Calculated properties

When the (B_{C}–F_{C}) defect complex in 4H-silicon carbide (4H polytype, charge +2, Cs symmetry, local vibrational mode: the highest of 2, mainly a stretch of Si-B) is calculated with PBEsol at r2SCAN's lattice (remark: may lie within the host's longitudinal optical band), the vibrational frequency in the harmonic approximation is 971 cm-1.
When the band of the rock of BH2 bonded to Ge and Si (mixed with the twist of BH2 bonded to Ge and Si; one mode per cell) at the reacting site after the step B2H6(g) → BH3* + BH3(g) (at the two atoms of one dimer (bare Si and bare Ge)) on (001) face of silicon (2×1 structure, rest of the surface covered with H) (in-plane cell area of 2.4 nm²) is calculated with GGA-PBEsol (remark: the product may have lower forms), the vibrational frequency in the harmonic approximation is 571 cm-1.
We ran r2SCAN+rVV10 on the band of the Mo-F stretch of F bonded to Mo (mixed with the bend of OH bonded to two Al; the higher in wavenumber of 2 such; one mode per cell) at the reacting site after the step O-H* + MoF6 → O-MoF5* + HF on OH-terminated α-Al2O3(0001) with 15.3 bridging OH nm⁻² (in-plane cell area of 1.4 nm²) (remark: such values missed their lab check in r2SCAN+rVV10; the product may have lower forms) and found that its vibrational frequency in the harmonic approximation is 676 cm-1.
When the band of the skeletal bend at C bonded to C and three F (mixed with the skeletal bend at C bonded to C and two O; the highest in wavenumber of 4 such; one mode per cell) at the reacting site after the step OH* + CF3COOH → O2CCF3* + H2O on OH-covered monoclinic HfO2(-111) (2.3 terminal OH nm⁻², 2.3 bridging OH nm⁻²) (in-plane cell area of 1.3 nm²) is calculated with r2SCAN+rVV10 (remark: such values missed their lab check in r2SCAN+rVV10; the product may have lower forms), the vibrational frequency in the harmonic approximation is 720 cm-1 and the harmonic vibrational frequency upon H-to-D isotopic substitution is 720 cm-1.
We ran ωB97X-D3(BJ) on gaseous CrO2Cl (name: chlorodioxochromium) and found that its harmonic vibrational wavenumber (mode 1 of 6, in increasing order) is 54 cm-1, its harmonic vibrational wavenumber (mode 2 of 6, in increasing order) is 187 cm-1, its harmonic vibrational wavenumber (mode 3 of 6, in increasing order) is 339 cm-1, its harmonic vibrational wavenumber (mode 4 of 6, in increasing order) is 512 cm-1, its harmonic vibrational wavenumber (mode 5 of 6, in increasing order) is 1093 cm-1 and its harmonic vibrational wavenumber (mode 6 of 6, in increasing order) is 1104 cm-1.
When the band of the Hf-Cl stretch of Cl bonded to Hf (2 modes per cell) at the reacting site after the step O-HfCl3* + H2S → O-HfCl2(SH)* + HCl (earlier: HfCl4 binds at O-H and loses Cl as HCl) on α-cristobalite SiO2(101) with 4.9 single silanols per nm² (1.6 nm² cell) is calculated with r2SCAN+rVV10 (remark: such values missed their lab check in r2SCAN+rVV10; the product may have lower forms; less sure, as it couples to atoms that were held), the intensity-weighted band center in the harmonic approximation is 360 cm-1 and the harmonic vibrational frequency upon H-to-D isotopic substitution is 358 cm-1.
When the (Mg_{Si}–Si_{N}) defect complex in β-silicon nitride (charge -2, C1 but nearly Cs symmetry, local vibrational mode: the 3rd highest of 4 found about its light atoms, mostly of atoms other than the defect's Mg) is calculated with PBEsol at r2SCAN's lattice (remark: further local modes may be missing; may lie within the host's longitudinal optical band), the vibrational frequency in the harmonic approximation is 1160 cm-1.
We ran ωB97X-D3(BJ) on gaseous MoH3⁺ (quintet, rearranged, cation of: molybdenum trihydride) and found that its harmonic vibrational wavenumber (mode 1 of 6, in increasing order) is 358 cm-1, its harmonic vibrational wavenumber (mode 2 of 6, in increasing order) is 406 cm-1, its harmonic vibrational wavenumber (mode 3 of 6, in increasing order) is 806 cm-1, its harmonic vibrational wavenumber (mode 4 of 6, in increasing order) is 1213 cm-1, its harmonic vibrational wavenumber (mode 5 of 6, in increasing order) is 1991 cm-1 and its harmonic vibrational wavenumber (mode 6 of 6, in increasing order) is 3832 cm-1.
We ran PBEsol at r2SCAN's lattice on Li on Zn's site next to Si on Ga's site in InGaZnO4 (P2/m) (Ga and Zn ordered in rows, charge 0, C1 symmetry, local vibrational mode: the highest of 4) (remark: its lab check passed, but had no case like this) and found that its vibrational frequency in the harmonic approximation is 870 cm-1.
We ran rev-vdW-DF2 on the band of the torsion of SH bonded to Ge (one mode per cell) on Ge(100)-(2×1), with one SH and one H on each dimer, and every SH on the same side of the row (1.3 nm² cell) and found that its vibrational frequency in the harmonic approximation is 318 cm-1.
When the (Fe_{Ga}–H_{i}) defect complex in wurtzite gallium(III) nitride (charge +1, C3v symmetry, local vibrational mode: the 2nd highest of 3, a bend or wag of H across its bond to N, 2-fold degenerate) is calculated with PBEsol at r2SCAN's lattice, the vibrational frequency in the harmonic approximation is 801 cm-1.